With scalar-relativistic CCSD(T), we obtain for the Sc–Ta pair (neutral atoms, isolated) (lowest potential curve found, separated-atom asymptote set to zero) (remark: not checked against measurements; lacks spin-orbit coupling, which matters here) an interaction energy (1.6 Å apart) of 6.395 eV, an interaction energy (1.8 Å apart) of 1.234 eV and an interaction energy (2.2 Å apart) of -0.746 eV.
With r2SCAN on HSE06 geometries, we obtain for an Al dopant on a Zr site (Al(Zr)) in ordered Hf0.5Zr0.5O2 in Pc (polar orthorhombic phase, Hf and Zr in alternate (001) planes, charge 0, spin 1/2, about C1 symmetry, nucleus: Zr with 7 O at 2.03 to 2.31 Å, 4.79 Å from the atom with the most spin) (remark: a lower, rearranged state exists) a quadrupole coupling eQVzz/h of ⁹¹Zr of 23.2 MHz and a net spin on the atom (in its Voronoi cell) of 0.000 electrons.
With RPBE//rev-vdW-DF2, we obtain for the Al(C2H5)2 + CuI → Al(C2H5)2I + Cu reaction with all species adsorbed on Al-terminated θ-CuAl2(001) (remark: this method puts whole depositions too far uphill; the surface itself rearranges) a reaction energy (each species adsorbed separately) of 0.06 eV.
Calculations on [Cu(C2H3O3)(H2O)4]+ in aqueous media (octahedral, doublet, ligand bound by 1 alcohol OH and 1 carboxyl O, protonated at coordinated alcohol O; ligand, in any protonation state: glycolate) with ωB97M-V/SMD//B3LYP-D4 with 12 explicit outer waters yield a total intrinsic atomic orbital charge on the outer waters of 0.37 e.
Calculations on the band of the bend of OH bonded to two Hf (the lower in wavenumber of 2 such; 2 modes per cell) at the reacting site before the step O-H* + HfCl4 → O-HfCl3* + HCl on hydroxylated monoclinic HfO2(-111), with 2.3 terminal OH and 2.3 bridging OH per nm² (1.3 nm² cell) with r2SCAN+rVV10 (remark: such values missed their lab check in r2SCAN+rVV10) yield a harmonic wavenumber (intensity-weighted mean) of 937 cm-1 and a harmonic wavenumber with D in place of H of 682 cm-1.
Calculations on an O atom (bonded to 1 In, 2 Ga and 1 Zn; 3.08 Å from the defect) at an O vacancy holding one H (charge +1; as H on metal; the missing O was bonded to 2 In, 1 Ga and 1 Zn; nearest metals Ga at 1.8 Å, In at 2.2 Å, In at 2.6 Å, Zn at 3.6 Å and Zn at 3.7 Å) in amorphous InGaZnO4 with a low mass density of 5.53 g cm⁻³ with DFT (r2SCAN) (remark: not checked against measurements; a learned potential made the glass; includes a lasting rearrangement of the glass; without the cell's charged background, about 0.2 eV higher per unit of positive charge; with the core hole its sign may differ) yield an initial-state O 1s binding-energy shift (relative to its element's mean in the defect-free film) of 0.07 eV and an initial-state O 1s binding-energy shift (relative to the same atom without the defect) of -0.11 eV.
Calculations on the reaction NH2(surface) + HCl(g) → Cl(surface) + NH3(g) on rearranged form of α-cristobalite SiO2(101) with NH2, after replacing 0.6 NH2 per nm² by Cl (surface area of 1.63 nm² per cell) with rev-vdW-DF2//r2SCAN+rVV10 (remark: not checked against measurements; the surface is metastable, as it has a lower form) yield a mean reaction energy (from zero up to this coverage) of -0.23 eV.
With DFT (PBEsol), we obtain for Zr-site Ti in TiN(111)/o-phase Hf0.5Zr0.5O2/TiN(111) (2.8 Å from the electrode's outermost atomic layer at interface 1, bonded to 6 O, 6.3×10¹³ cm⁻²) (remark: one site in one model; includes another atom's leaving its site; the oxide holds a little charge at the Fermi level; only its sign was checked against measurements) a shift of the electron barrier (positive if the effective work function rises) of 0.04 eV.